Within hybrid DFT (HSE06), Ca2BiScO6 (space group P21/c) is found to have a calculated minimum direct energy gap of 3.85 eV.